Calculated properties

DFT (r2SCAN) gives a 2D sheet of In8Te4SeS3 (remark: doubtful: it includes the strain energy of another functional's geometry) an alloy formation energy referenced to the corresponding In2TeSe and In2TeS sheets of -0.390 meV/atom.